DFT results

| crystal | system | functional | remark | result |
|---|---|---|---|---|
| amorphous Ga-Zn oxide (Ga:Zn = 1:2) | Ga atom (bonded to 4 O; 2.92 Å from the defect) at interstitial H (charge -1; as H on metal; nearest metals Zn at 1.6 Å, Zn at 1.7 Å, Zn at 2.3 Å, Zn at 2.5 Å and Ga at 2.9 Å) | HSE06 on r2SCAN geometries | such values missed their lab check; a learned potential made the glass; usually not the lowest form at this charge | quadrupole interaction constant C_Q of the ⁷¹Ga nucleus 16.2 MHz |
| amorphous Ga-Zn oxide (Ga:Zn = 5:1) | Ga atom (bonded to 4 O; 3.83 Å from the defect) at an O vacancy with one H 2.4 Å away (charge -1; as H on metal; the missing O was bonded to 3 Ga; the metals nearest to the vacant site are Ga at 1.5 Å, Ga at 1.7 Å, Ga at 2.1 Å, Ga at 3.1 Å and Zn at 3.4 Å) | LAK on r2SCAN geometries | such values missed their lab check; a learned potential made the glass; metals trap two of the electrons | quadrupole interaction constant C_Q of the ⁷¹Ga nucleus -16.7 MHz |
| amorphous In-Ga-Zn oxide (In:Ga:Zn = 2:3:1) | Ga atom (bonded to 4 O at 1.81 to 1.90 Å), defect-free, quenched sample 7 | LAK on r2SCAN geometries | such values missed their lab check; a learned potential made the glass | quadrupole interaction constant C_Q of the ⁷¹Ga nucleus -20.8 MHz |
| In-Ga-Zn oxide (amorphous, 1:4:1 metal atomic ratio) | Ga atom (bonded to 4 O; 3.49 Å from the defect) at an O vacancy holding one H (charge -1; as H on metal; the missing O was bonded to 1 In, 1 Ga and 1 Zn; nearest metals Ga at 1.7 Å, In at 2.0 Å, Zn at 2.2 Å, Ga at 3.2 Å and Ga at 3.7 Å) | r²SCAN | such values missed their lab check; a learned potential made the glass; metals trap two of the electrons, and in HSE06 such forms are almost never as stable as charge +1 | quadrupole interaction constant C_Q of the ⁷¹Ga nucleus -14.7 MHz; quadrupolar asymmetry parameter η_Q 0.76 |
| a-InGaZnO4 (cooling rate 3 K/ps) | Ga atom (bonded to 4 O; 3.71 Å from the defect) at an O vacancy holding one H (charge -1; as H on metal; the missing O was bonded to 1 In, 1 Ga and 1 Zn; nearest metals Zn at 1.7 Å, In at 2.0 Å, Ga at 2.6 Å, Ga at 3.4 Å and Ga at 3.6 Å) | LAK on r2SCAN geometries | such values missed their lab check; a learned potential made the glass; metals trap two of the electrons, and in HSE06 such forms are almost never as stable as charge +1 | quadrupole interaction constant C_Q of the ⁷¹Ga nucleus -26.1 MHz |
| amorphous ternary oxide containing indium and gallium in a mole ratio of 1 to 2 | Ga atom (bonded to 5 O; 2.32 Å from the defect) at an O vacancy with two H 3.5 and 4.1 Å away (charge 0; as two H on metals; the missing O was bonded to 1 In and 2 Ga; the metals nearest to the vacant site are Ga at 2.0 Å, In at 2.0 Å, Ga at 2.3 Å, In at 3.0 Å and In at 3.5 Å) | r²SCAN | such values missed their lab check; a learned potential made the glass | quadrupole interaction constant C_Q of the ⁷¹Ga nucleus -20.4 MHz; quadrupolar asymmetry parameter η_Q 0.63 |
| amorphous ternary oxide containing indium and gallium in a mole ratio of 1 to 5 | Ga atom (bonded to 5 O; 3.48 Å from the defect) at an O vacancy (charge 0; the missing O was bonded to 1 In and 2 Ga; nearest metals Ga at 1.6 Å, Ga at 2.1 Å, In at 2.2 Å, Ga at 3.0 Å and Ga at 3.3 Å) | r²SCAN | such values missed their lab check; a learned potential made the glass; the sign means little, as η is near 1 | quadrupole interaction constant C_Q of the ⁷¹Ga nucleus 10.5 MHz; quadrupolar asymmetry parameter η_Q 0.90 |
| amorphous ternary oxide containing gallium and zinc in a mole ratio of 2 to 1 | Ga atom (bonded to 4 O and 1 H; to 4 O without the defect; 1.62 Å from the defect) at an O vacancy holding one H (charge +1; as H on metal; the missing O was bonded to 2 Ga and 1 Zn; nearest metals Ga at 1.6 Å, Zn at 1.9 Å, Ga at 2.1 Å, Zn at 3.4 Å and Zn at 3.7 Å) | r²SCAN | such values missed their lab check; a learned potential made the glass | quadrupole interaction constant C_Q of the ⁷¹Ga nucleus -16.4 MHz; quadrupolar asymmetry parameter η_Q 0.21 |
| amorphous ternary oxide containing gallium and zinc in a mole ratio of 1 to 1 | Ga atom (bonded to 4 O at 1.79 to 1.89 Å), pristine structure from quench run 3 | LAK on r2SCAN geometries | such values missed their lab check; a learned potential made the glass | quadrupole interaction constant C_Q of the ⁷¹Ga nucleus -11.9 MHz |
| In-Ga-Zn oxide (amorphous, 3:2:1 metal atomic ratio) | Ga atom (bonded to 5 O; 3.84 Å from the defect) at interstitial H (charge -1; as H on metal; nearest metals In at 1.8 Å, Ga at 2.0 Å, Zn at 2.0 Å, Ga at 2.8 Å and Ga at 3.1 Å) | r²SCAN | such values missed their lab check; a learned potential made the glass; usually not the lowest form at this charge | quadrupole interaction constant C_Q of the ⁷¹Ga nucleus 23.2 MHz; quadrupolar asymmetry parameter η_Q 0.70 |
| In-Ga-Zn oxide (amorphous, 1:1:4 metal atomic ratio) | Ga atom (bonded to 4 O; 3.32 Å from the defect) at an O vacancy (charge 0; the missing O was bonded to 1 In, 1 Ga and 2 Zn; nearest metals Ga at 1.6 Å, Zn at 1.7 Å, In at 2.1 Å, Zn at 2.6 Å and Ga at 3.3 Å) | HSE06 on r2SCAN geometries | such values missed their lab check; a learned potential made the glass | quadrupole interaction constant C_Q of the ⁷¹Ga nucleus -12.4 MHz |
| Ga2O3 with an amorphous structure | Ga atom (bonded to 4 O at 1.81 to 1.90 Å), pristine structure from quench run 8 | LAK on r2SCAN geometries | such values missed their lab check; a learned potential made the glass | quadrupole interaction constant C_Q of the ⁷¹Ga nucleus 21.3 MHz |